Computed values

According to DFT-r2SCAN, oxygen vacancy, low-density amorphous InGaZnO4, 4.75 g/cc (168-atom sample no. 3, Fermi level at the conduction band minimum, against ½O2) (remark: a learned potential made the glass; not checked against measurements) has a formation energy of the energetically most favourable site, charge +2 of 2.43 eV and a formation energy of the energetically most favourable site, charge 0 of 2.52 eV.
At the transition-state theory on rev-vdW-DF2//r2SCAN+rVV10 level, the reaction NH3(g) → NH2* + H* (dissociative adsorption) at neighbouring atoms of two dimers in one row (bare Si and bare Si) on clean Si(001)-2x1 (2.36 nm² cell) (remark: r2SCAN+rVV10 missed its lab check on barriers; the path was followed in a higher electronic state) shows a log10 of the rate constant in s⁻¹ from the adsorbed state at 1000 °C of 9.3.
According to harmonic transition-state theory on rev-vdW-DF2, cyclo[CH(CH2CH3)CH2CH2CH2CH2]* → cyclo[C(CH2CH3)CH2CH2CH2CH2]* + H* on Rh(211) (remark: this method missed its lab check on barriers) has a log10(k_1/s⁻¹), forward step, T = 200 °C of 8.4, a log10(k_1/s⁻¹), forward step, T = 300 °C of 9.1, a log10(k_1/s⁻¹), forward step, T = 400 °C of 9.5, a log10 of the reverse rate coefficient in s⁻¹ per surface site at 300 °C, for unit coverages of the reacting species of 6.0 and a log10 of the reactive sticking probability at 300 °C of -0.1.
According to HSE06-D3(BJ)//r2SCAN+rVV10, the reaction O-H* + MoCl5 → O-MoCl4* + HCl at a full inhibitor layer of (dimethylamino)trimethylsilane (bound by SiMe3(NMe2) + H* → SiC3H9* + C2H7N; 2.0 per nm²), less one molecule per cell, on β-Si3N4(0001) surface with OH and NH densities of 6.0 and 6.0 nm⁻², respectively (1.50 nm² cell) (remark: not checked against measurements; from a constrained structure, not a true saddle; the slab has a lower form) has a saddle-point energy relative to the isolated reactants of -0.15 eV, an activation barrier from the adsorbed state of 1.31 eV and a transition-state destabilization by the inhibitor (positive if raised), inhibited minus uninhibited surface at their respective best sites of -0.17 eV.
At the B3LYP-D4/C-PCM level, Nb–O bond cleavage in NbO(OH)2-ONbO(OH)2 (a cluster model of Nb2O5) by F⁻ in aqueous solution (3 further explicit waters, etchant at 1 mol/L, a path on which the metal first binds the new group) (remark: this method missed its lab check; the metal has fewer neighbors than in many solids, so may react far more easily than its film; the metal may hold too few waters; ωB97M-V's barriers on metals are below measured ones; forms with a further bridge, which can be much lower, were left out) shows a free energy difference at 25 °C between the two points that fix the ωB97M-V barrier (upper minus lower) of 49.8 kJ/mol.
At the r2SCAN+rVV10 on rescaled rev-vdW-DF2 geometries level, substitutional Cl at the Co site 3.8 Å below the Si-terminated CoSi2(111) surface (remark: the same calculation in rev-vdW-DF2 missed its lab check on pure metals; the thin clean slab is slightly more stable with its upper planes slid) shows a ΔE_sub for μ(Cl) = E(HCl gas) − ½ E(H2 gas) and μ(Co) = E(FM solid Co) of 3.81 eV.
At the r2SCAN+rVV10 level, the 6-cation-layer free-standing (0001) slab of hexagonal wurtzite GaN (P63mc) (2×2 cell, with 3 × (F⁻ added on the positive face and H⁺ added on the negative face) per 35 Å² cell) (remark: not checked against measurements; sensitive to the arrangement of H) shows a vacuum level step across the film (positive-polarization side minus negative-polarization side) of 3.37 eV.
At the DFT-r2SCAN level, a pair of substitutional Al and Ti atoms on the Cu sublattice of cubic Cu (Fm-3m) (108-site supercell, 4.41 Å apart, on lattice sites 4.37 Å apart, sharing 2 host neighbours) shows a relaxation volume change ΔV_rel on pairing of -0.1 Å³, a greatest distance moved by a host atom of 0.05 Å, a partial charge on aluminum from Bader analysis of 1.76 e, a d_min(Al-Cu) of 2.53 Å, a distance of the aluminum atom from its nominal lattice position of 0.02 Å and a partial charge on titanium from Bader analysis of 1.38 e.
At the RPBE//rev-vdW-DF2 level, MoO(NH)(OH)Cl* → Mo(NH)(OH)Cl* + O* on the Mo/N-terminated β-Mo2N(001) surface (remark: this method puts whole depositions too far uphill) shows a reaction energy relative to isolated adsorbed species, without coadsorbate interactions of 1.05 eV.
At the r2SCAN+rVV10 level, the reaction Si-N + H2O → Si-OH + H-N of one molecule with one Si-N bond in amorphous SiBCN network in which 8% of the atoms are hydrogen (simulation cell Si28B24N54C8H10) (at one 1.71 Å bond picked as typical, with the attacked Si bonded to 3 N and 1 C, and the leaving N to 1 H and 2 Si at angles of 114° and 128° to the bond, in the product) (remark: the glass is a bond-switching model; the attacked bond doesn't fully break) shows a distance between the attacked Si and the leaving N of 1.87 Å, a separation between the Si under attack and the incoming molecule's O of 1.77 Å, a distance between the O of the molecule and the transferred H of 2.28 Å and a d(N_leaving–H_transferred) of 1.03 Å.
At the r2SCAN+rVV10 level, vacancy-compensated Mg-doped Hf0.5Zr0.5O2 (monoclinic, P21/c) with 6.25% Mg on cation sites and 3.12% vacancies on O sites (clamped to the polar phase's (111) plane at 0% biaxial strain, in its own lowest orientation, one quasi-random Hf15Zr15Mg2O62 cell) (remark: the monoclinic phase is strongly distorted) shows an effective coordination number (ECN) of Mg of 5.0, an average bond length of Mg of 2.090 Å, an effective coordination number (ECN) of Hf of 6.2, an average bond length of Hf of 2.116 Å, an effective coordination number (ECN) of Zr of 6.2 and an average bond length of Zr of 2.133 Å.
At the PBE0-D3(BJ) level, gaseous Ta(NtBu)F3 shows an interatomic distance between the central tantalum atom and the nitrogen atom of the ligand of 1.745 Å, an interatomic distance between the central tantalum atom and the fluorine atom of the ligand of 1.873 Å, a q(Ta) of the central atom, IAO of 1.85 e and a Bader charge of the central Ta atom of 2.85 e.
At the B3LYP-D4/C-PCM level, the transition state in the aqueous cleavage of the Si-Si bond of SiH2(SiH3)-SiH3 (a cluster model of silicon) by HCl (3 further explicit waters, etchant at 1 mol/L, its parts already together, direct path with no adduct; at this point: Si-Cl forms, Si-Si breaks and H transfer) shows a Si-Si bond distance (bond to the leaving group) of 3.256 Å, an imaginary-mode frequency ν_i (magnitude) of 235 cm^-1, a d(Si–Cl) of the forming bond of 2.156 Å and a forming bond–leaving group bond angle of 165 deg.
According to r2SCAN+rVV10//rev-vdW-DF2, the reaction HI* + O* → OH* + I* on Si-terminated NbSi2(10-12) (remark: the same calculation in rev-vdW-DF2 missed its lab check; the surface itself rearranges) has an activation energy E_a (reference: reactants adsorbed separately) of 0.11 eV.
At the DD-RSH-CAM level, Br on the Se site (Br_Se) in monoclinic As2Se3 (P21/c) (on the 4e site with 2 As neighbours at a mean 2.43 Å) (remark: this method missed its lab check on levels) shows a zero-phonon line energy E_ZPL for capture of a hole by the defect with charge 0 of 1.16 eV, a relaxation energy for hole capture in charge state 0 of 0.50 eV, an average vibrational quantum for hole capture by a center of charge 0 of 11 meV, a lower bound on the HR factor for hole capture at charge 0 of 44.2, a classical energy barrier for hole capture by multiphonon emission at charge 0 of 0.22 eV and a luminescence peak if a centre of charge 0 captures a hole radiatively of 0.66 eV.
According to LC-ωPBE, a Si dangling bond (backed by three Si, a model of the Pb1 centre) near the interface of Si4O5N2 on Si(001) (1.0 Å into the Si from interface 2, total charge 0, reaction: Si• + H2 → Si-H + H) (remark: one path at one site in one model; the released atom ends up bonded, not free; the same calculation in HSE06 missed its lab check) has an initial-state energy, E_IS, with the lone neutral dangling bond and H2 in the gas phase as the energy zero of 0.40 eV, an E_TS relative to neutral DB + H2(g) of 1.53 eV, an E_FS − E(DB⁰) − E(H2, gas) of 0.92 eV and an asymptotic reaction energy (separated reactants to separated products) of 1.07 eV.
At the RPBE//rev-vdW-DF2 level, TiCpCl adsorbed on Al-terminated γ-TiAl(110) (remark: the same calculation in rev-vdW-DF2 missed its lab check; may include the slab's own magnetism) shows an energy of formation from Ti(s), CH4(g), HCl(g) and H2(g) of 3.70 eV.
According to rev-vdW-DF2//r2SCAN+rVV10, the reaction O-H* + MoO2Cl2 → O-MoO2Cl* + HCl at a full inhibitor layer of (3-aminopropyl)triethoxysilane (bound by APTES + H* → SiC7H18NO2* + C2H6O; 1.4 per nm²) on a-SiO2 slab with 4.1 surface OH per nm² (1.45 nm² cell) (remark: not checked against measurements; an unconfirmed saddle; one patch of a glass that a learned potential made; the slab has a lower form) has a saddle-point energy relative to the isolated reactants of 0.29 eV and an activation barrier from the adsorbed state of 1.14 eV.
At the RPBE//rev-vdW-DF2 level, the surface reaction AlH3_ads → AlH2_ads + H_ads on IrAl(110), Al/Ir termination (remark: this method puts whole depositions too far uphill; a bond is so stretched that an adsorbate may be little more than its pieces) shows a reaction energy relative to isolated adsorbed species, without coadsorbate interactions of -0.21 eV.
At the r2SCAN+rVV10 level, the reaction WCl5 → WCl3* + Cl* + Cl* (in which further bonds part too) on pristine Ru(0001) (1.01 nm² cell) shows a Bader partial charge on the reacting W atom in the transition-state structure of 1.61 e and a Bader partial charge on the reacting Cl atom in the transition-state structure of -0.50 e.
According to BEEF-vdW on rev-vdW-DF2 geometries, an ordered monolayer of the thiol C6H6S (R-SH → RS* + ½ H2, R = phenyl) on clean molybdenum (110) surface (4.09 molecules per nm², 2 per cell) (remark: not checked against measurements) has a grafting energy per molecule from the vapour onto the ungrafted surface (favourable when negative) of -2.42 eV and a bare-surface work function Φ_0 of 4.80 eV.
At the r2SCAN+rVV10 level, a freestanding (111)-oriented monoclinic ZrO2 (P21/c) thin film with a thickness of 5 cation layers (at -1.5% biaxial strain, bare) (remark: not checked against measurements) shows an E_surf (mean of both faces, relative to the equally strained crystal) of 1.52 J/m², an E_rel (ref. bulk m-phase, P21/c, at zero strain) of 470.3 meV per cation, an energy of the bulk counterpart under the same strain above the strain-free bulk P21/c phase of 15.7 meV per cation and an absolute value of the vacuum-level discontinuity across the film of 0.00 eV.
At the ωB97M-V//ωB97X-D3(BJ) level, the gas-phase dissociative electron attachment e⁻ + SnHBr2 → SnBr2⁻ + H (remark: not checked against measurements) shows a thermochemical threshold E_th(0 K) of -0.62 eV.
At the PBEsol ΔSCF on r2SCAN+rVV10 geometries level, an O atom (bonded to 3 Ir of the surface) of reacted O3 (split into O2 (on Ir) and O (on Ir)) on Ir(111), with a quarter layer of O in fcc hollows (2×2) (coverage 0.98 per nm²) (remark: not checked against measurements; other products may be lower) shows an O 1s binding energy shift relative to O bonded to O in gas-phase O3, after adding the work function of the adsorbate-free surface of -5.60 eV.